- A15 AlNb3 [Pm-3n], Be_Al center, site fraction 1/8: HISS density of states within about 0.4 eV of the Fermi level 0.833 states/eV per atom
- RhMoZr2 [Fm-3m], Zr_Rh× center, cell size N_atoms = 32: DFT (LDA) (remark: doubtful) density of states within about 0.4 eV of the Fermi level 0.738 states/eV per atom
- Co2CaSiGe [I4mm], N_i× center, cell size N_atoms = 25: rev-vdW-DF2 density of states within about 0.4 eV of the Fermi level 0.538 states/eV per atom
- PdCuSr2 [Cm]: DFT-PBEsol density of states within about 0.4 eV of the Fermi level 0.583 states/eV per atom, energy of mixing from SrCu and SrPd in the R-3m structure -60.72 meV/atom
- NbTa2Hf3C6 [P-1], Nb_Hf× center (site 1 of 2), cell size N_atoms = 24: DFT-r2SCAN density of states within about 0.4 eV of the Fermi level 0.274 states/eV per atom
- SnTiSSe3 [P3m1], Se_S× center (next to 3 Ti), cell size N_atoms = 36: rVV10 density of states within about 0.4 eV of the Fermi level 0.304 states/eV per atom
- Re2Mo3S10 [Cm]: optB86b-vdW (remark: doubtful: the average over energy may be far from the value at the Fermi level itself, and can even change the other way) density of states within about 0.4 eV of the Fermi level 0.387 states/eV per atom
- Sn5Ge7 [P3], In_Sn center (next to 1 Ge and 3 Sn), site fraction 1/15: revTPSS density of states within about 0.4 eV of the Fermi level 0.141 states/eV per atom
- Mg3Rh3In [R-3m]: DFT-HSE06 density of states within about 0.4 eV of the Fermi level 0.219 states/eV per atom
- BiAu2Pd2 [P4/mbm], In_Au center, site fraction 1/12: HSEsol density of states within about 0.4 eV of the Fermi level 0.322 states/eV per atom
- Nb6WIr [Amm2], Sn substituting for Nb (site 2 of 4), 16.7% Sn: HISS density of states within about 0.4 eV of the Fermi level 0.487 states/eV per atom
- In2PtSc [Cmcm]: r2SCAN+SOC density of states within about 0.4 eV of the Fermi level 0.409 states/eV per atom
- Al4CuPt3Ca2 [C222], Ga_Al center (site 1 of 3), site fraction 1/12: r2SCAN+rVV10 density of states within about 0.4 eV of the Fermi level 0.468 states/eV per atom
- V3P [Pm-3n]: DFT-r2SCAN (remark: doubtful: the average over energy may be far from the value at the Fermi level itself, and can even change the other way) density of states within about 0.4 eV of the Fermi level 0.734 states/eV per atom
- pyrite-type PdSe2: TPSS density of states within about 0.4 eV of the Fermi level 0.595 states/eV per atom
- Pt5Se6Te4 [P-1], Br substituting for Se (site 2 of 3), 1 in 12: BEEF-vdW density of states within about 0.4 eV of the Fermi level 0.392 states/eV per atom
- Sr3Cu2Zn2As4 [P-3m1]: DFT-HSE06 density of states within about 0.4 eV of the Fermi level 0.014 states/eV per atom
- Co3Ir3MoW [P-6m2], v_Ir× center, cell size N_atoms = 24: DFT-r2SCAN density of states within about 0.4 eV of the Fermi level 0.688 states/eV per atom, spin polarisation near the Fermi level -7.25 %, largest spin moment on one atom 1.531 μB
- corundum-type Ti2O3 [R-3c], Au_Ti center, 25% Au doping: DFT-PBEsol density of states within about 0.4 eV of the Fermi level 0.652 states/eV per atom
- Zn5PdSc2 [P21/m], v_Pd× center, cell size N_atoms = 32: DFT-HSE06 density of states within about 0.4 eV of the Fermi level 0.346 states/eV per atom
- ZrHfCN [P3m1], v_N× center (next to 6 Zr), cell size N_atoms = 32: DFT-HSE06 density of states within about 0.4 eV of the Fermi level 0.227 states/eV per atom
- Mo2P3 [P-6m2]: r2SCAN+D3(BJ) density of states within about 0.4 eV of the Fermi level 0.199 states/eV per atom
- 2H-TaS2 [P63/mmc], Mo_Ta center, site fraction 1/8: r2SCAN+D3(BJ) (remark: doubtful: the cells may differ in a second way, such as a distortion that only some of them made, so their differences needn't come from the stated change) density of states within about 0.4 eV of the Fermi level 0.556 states/eV per atom
- Chevrel-phase Mo6YS8 [R-3], Y_i× center, cell size N_atoms = 30: r2SCAN+rVV10 (remark: doubtful: the average over energy may be far from the value at the Fermi level itself, and can even change the other way) density of states within about 0.4 eV of the Fermi level 0.188 states/eV per atom